Calculated properties

Pt2HfSe3Te3 (Cm) was studied in r2SCAN+rVV10 (remark: doubtful: the gap is so narrow that the bands may be inverted), where its me* equals 0.35 m0.

Within SOGGA11, Zn3Ag7 (C2/m) is found to have a density of electronic states g(E) within roughly 0.2 eV on either side of the Fermi level of 0.249 states/eV per atom.

C18H10Cl2N2O4 (P21/c) was studied in SCAN+rVV10, where its E_f equals -0.22 eV/atom.

Within DFT-PBEsol, Al7P2AsSb4 (R3m) is found to have an E_f of -0.22 eV/atom.

wolframite-type TaScO4 (+2.4% uniaxial deformation along [010]) was studied in PET-MAD-S 1.6 (machine-learned potential), where its V/N equals 11.7 Å³/atom.

Within r2SCAN0, SrZrO3 (Cmcm) is found to have a computed smallest valence-to-conduction band gap at the same k-point of 6.223 eV.

MgRb2IBr3 (Immm) (at 4.5 GPa) was studied in DFT-r2SCAN, where its computed smallest valence-to-conduction band gap at the same k-point equals 4.820 eV.

LaPd4Al3 (C2/m) (+2% biaxial strain in the (0001) plane) was studied in PET-OMat-S (machine-learned potential), where its energy relative to the unstrained structure equals 8.050 meV per atom and its average in-plane stress (tensile positive) equals 3.447 GPa.

Within DFT-r2SCAN, Sn2Al2O7 (C2/c) is found to have a computed band gap Eg of 2.83 eV.

Within DFT (LDA), antiperovskite Co3FeN (+2.4% uniaxial deformation along [110]) is found to have a V/N of 9.9 Å³/atom.

Within N12, MnGe3Te4 (R-3m) is found to have a largest local spin magnetic moment μ_spin of 3.847 μ_B.

Within DFT-PBEsol, Cs4Au2BiP (Amm2) is found to have a lowest zone-center optical phonon frequency (negative if imaginary) of 23.57 1/cm.

Ta2W5 (R-3m) was studied in DFT-HSE06, where its compression modulus equals 290 GPa.

MgGeZn4O6 (P3) was studied in SevenNet-l3i5 (machine-learned potential), where its C44 equals 28.39 GPa, its Poisson's ratio (Voigt–Reuss–Hill average) equals 0.357, its polycrystalline P-wave velocity equals 5.268 km/s, its polycrystalline transverse sound velocity equals 2.482 km/s and its θD from the mean sound velocity equals 351.9 K.

Within SevenNet-l3i5 (machine-learned potential), HgGeTe (C2/m) (at 1 GPa) (remark: doubtful: it relaxed to a cell whose proportions differ from the given one's by over 8%) is found to have a V/N of 31.5 Å³/atom.

CsBrF6 (R-3m) was studied in DFT-r2SCAN, where its G_Hill equals 5.63 GPa, its Hill-averaged Young's modulus equals 15.23 GPa, its C11 equals 34.66 GPa, its C12 equals 13.42 GPa and its C13 equals 5.78 GPa.

Cu3Pt2Co (Pmmm) was studied in DFT-r2SCAN, where its compression modulus equals 196 GPa.

Within DFT-HSE06, Ru4W3Ta2 (P-3m1) is found to have a V/N of 15.5 Å³/atom.

Ti2Si (I4/mcm) was studied in DFT-PBEsol, where its V/N equals 15.1 Å³/atom.

L11 PtCu (R-3m) (+1.6% biaxial strain in the (10-10) plane) was studied in DFT-HSE06, where its density of electronic states g(E) within roughly 0.2 eV on either side of the Fermi level equals 0.273 states/eV per atom and its average vF equals 11.27 10⁵ m/s.

Hf5In4Al (P4/mmm) was studied in r2SCAN+SOC, where its E_f equals -0.29 eV/atom.

Within DFT (LDA), CuNpNO (P4/nmm) is found to have a computed band gap Eg of 0.00 eV.

Within MACE-MPA-0+D3(BJ) (machine-learned potential), GaInSSe (P63mc) (remark: without LO-TO splitting) is found to have a highest Γ-point phonon frequency of 286 1/cm.

Within PBE0, C7H13ClN2O5 (P21/c) ([001]–[010] shear strain: +1.2%) (remark: doubtful: the cell may not be fully relaxed) is found to have a computed smallest valence-to-conduction band gap at the same k-point of 6.928 eV.

Pt6CaB2 (P6/mmm) (at 4.5 GPa) was studied in DFT-r2SCAN, where its relative change in volume ΔV/V0 equals -2.329 %.

CsCl-type SrTe (Pm-3m) (at 1 GPa) was studied in M06-SX, where its photon energy at which the absorption coefficient reaches 10 μm⁻¹ equals 2.610 eV, its power reflection coefficient at 589 nm equals 23.10 %, its 589 nm refractive index equals 2.851, its extinction coefficient k at 589 nm equals 0.013, its 193 nm refractive index equals 1.773 and its extinction coefficient k at 193 nm equals 2.304. Experiment gives SrTe (Fm-3m) at ambient pressure a refractive index of 2.41 (at 589 nm).

ZnCsP (P-6m2) was studied in vdW-DF2, where its harmonic mean of the directional hole effective masses equals 0.195 m0.

Cu2SiP2 (I-42d) was studied in PET-OMAD-S (machine-learned potential), where its compression modulus equals 113 GPa.

Within DFT-r2SCAN, SnAuAg (F-43m) is found to have a density of electronic states g(E) within roughly 0.2 eV on either side of the Fermi level of 0.361 states/eV per atom, an average vF of 11.43 10⁵ m/s, a G_Hill of 6.91 GPa, a Hill-averaged Young's modulus of 20.18 GPa, a C11 of 89.59 GPa and a C12 of 80.92 GPa.

Within DFT (LDA), C4H6N6Se3 (C2/c) (remark: doubtful) is found to have a me* of 6.97 m0.

Within DFT-PBEsol, SnNi2Cu (P4/mmm) is found to have a density ρ of 9.700 g/cm3, an average distance from each atom to its closest neighbor of 2.608 Å, a cell parameter a of 3.775 Å, a unit-cell parameter c of 3.600 Å and a mean distance d_avg of the 12 nearest atoms from the Cu site of 2.628 Å.

Within TM, Ge5SSe5Te4 (P3m1) is found to have a density of electronic states g(E) within roughly 0.4 eV on either side of the Fermi level of 0.453 states/eV per atom.